- SnO$_2$ [P3$_1$21, trigonal], (0001) face, 8.3 Å film: HSE06+D3(BJ) calculated smallest direct gap 3.472 eV; vs observed: SnO2 (P42/mnm): band gap = 3.5 eV (n-type electrode)